DFT results

Crystal & Space group & Case & Method & Remark & Result \\
\hline
amorphous In-Zn oxide (In:Zn = 5:1) & - & O atom (bonded to 3 In and 1 Zn; to 3 In without the defect; 3.32 Å from the defect) at interstitial H (charge -1; as H on metal; nearest metals In at 1.9 Å, In at 2.0 Å, Zn at 2.7 Å, In at 2.9 Å and In at 3.5 Å) & DFT-r2SCAN & not checked against measurements; a learned potential made the glass; usually not the lowest form at this charge; includes a lasting rearrangement of the glass; without the cell's charged background, about 0.2 eV higher per unit of positive charge; with the core hole its sign may differ & initial-state oxygen 1s core-electron binding energy minus its mean value in the film without defects -0.14 eV; initial-state oxygen 1s core-electron binding energy minus that of the same atom without the defect 0.28 eV \\
cubic SrTiO$_3$ (Pm-3m) with F at 4.17% of the O positions and a dopant density of 2.1 × 10²¹ /cm³ & - & neutral dopants in a periodic supercell, undoped r2SCAN lattice parameters, without SOC & LAK on r²SCAN geometries & the same calculation in HSE06 missed its lab check; forms that distort the whole host were lower & Fermi level with the valence band maximum set to zero 2.905 eV; optical m* for n-type carriers 0.902 m0; unscreened plasma energy ħω_p 1.79 eV \\
TiSi$_2$ (titanium disilicide) & Cmcm, No. 63 & free-standing [100] nanowire (d = 1.04 nm), 21 atoms per unit cell, composition Ti$_7$Si$_{14}$ & PBEsol on rescaled r²SCAN geometries & not checked against measurements & excess energy with respect to bulk at 0 K 0.703 eV atom⁻¹; excess energy per unit nominal surface area at 0 K 2.08 J/m² \\
amorphous In-Ga-Zn oxide (In:Ga:Zn = 10:1:1) & - & In atom (bonded to 6 O; 3.78 Å from the defect) at interstitial H (charge -1; as a hydroxyl; nearest metals In at 2.7 Å, In at 2.8 Å, In at 2.8 Å, In at 3.0 Å and In at 3.0 Å) & LAK on r²SCAN geometries & such values missed their lab check, which had only other elements; a learned potential made the glass; metals trap two of the electrons, and in HSE06 such forms are almost never as stable as charge +1; includes a lasting rearrangement of the glass & indium-115 quadrupolar coupling C_Q 356 MHz \\
IrSi & Pnma & Pd on Ir's site, rich limits set by the pure elements or spontaneous vacancies, ignoring other compounds & optB86b-vdW on r²SCAN geometries & not checked against measurements & Pd impurity formation energy in the Ir-rich limit, referenced to bulk Pd -0.14 eV; Pd impurity formation energy in the Si-rich limit, referenced to bulk Pd -1.44 eV \\
single Y atom on suspended h-BN monolayer containing one Stone-Wales (5-7-7-5) defect & - & at the saddle point for penetration through the sheet & r²SCAN+rVV10 & the atom heals the defect & z (mid-plane of the sheet = 0) -2.30 Å; Bader charge on the Y atom 0.41 e; Hirshfeld-partitioned spin magnetization on Y 0.65 μB; total magnetic moment 1 μB; shortest yttrium–nitrogen distance 2.69 Å; shortest yttrium–boron distance 2.72 Å \\
Al$_3$Ru$_2$ & I4/mmm, No. 139 & self-supporting film (orientation (001), thickness 2.86 nm), 20-atomic-layer slab, Al-terminated on both sides, unrelaxed spacing of 1.26 Å to the subsurface Ru layer & DFT-r2SCAN & not checked against measurements & excess energy with respect to bulk at 0 K 0.081 eV atom⁻¹; excess energy per unit nominal surface area at 0 K 1.37 J/m² \\
gas-phase dissociation Co(CO)2(NO)(thf) → Co(CO)2(thf) + NO & - & thf: tetrahydrofuran & ωB97M-V//ωB97X-D3(BJ) & not checked against measurements; spin-contaminated & bond dissociation energy D_0 1.72 eV \\
bare, unpassivated (101) surface of the anatase polymorph of TiO$_2$ & - & F atom (bonded to C; one of 2 alike) of intact adsorbed CHF3, at a coverage of 0.86/nm² & PBEsol ΔSCF on r²SCAN+rVV10 geometries & its lab check passed, but had no case like this & F 1s core-level binding energy (CLBE, from the surface's pre-adsorption vacuum level, aligned to one measured peak) 693.62 eV \\
bare Ge(100) showing the p(2×2) buckled-dimer structure & - & reaction AlCl3 → AlCl2* + Cl* (dissociative adsorption), 1.28 nm² simulation cell & transition-state theory on RPBE//r²SCAN+rVV10 & r2SCAN+rVV10 missed its lab check on barriers; the saddle may be that of another motion & log10 of the rate constant in s⁻¹ from the adsorbed state at 100 °C 7.1; log10 of the rate constant in s⁻¹ from the adsorbed state at 200 °C 8.3; log10 of the rate constant in s⁻¹ from the adsorbed state at 300 °C 9.1; log10 of the rate constant in s⁻¹ from the adsorbed state at 400 °C 9.7 \\
dissociation of adsorbed Ru(CH$_2$CHCHCH$_2$)(CO)$_3$ into adsorbed Ru(CH$_2$CHCHCH)(CO)$_3$ and H on H-precovered Ru(0001) (10.1 H atoms per nm²) & - & periodic surface cell of 1.59 square nanometres & RPBE//rev-vdW-DF2 & a ligand is bound by another atom than usual; the search may have missed a lower arrangement of the layer & activation energy from the adsorbed reactant 0.65 eV \\
TiBr4 adsorbed on Al-terminated γ-TiAl(110) precovered with 3.7 CH3CH(CH2)CH3 per nm² & - & 1.37 nm² cell & r²SCAN+rVV10//rev-vdW-DF2 & may include a further rebuilding of the surface; the slab's lower magnetic state isn't used; a rough estimate, and no saddle & barrier to passage of the molecule through the surface layer, measured from the gas phase 1.07 eV \\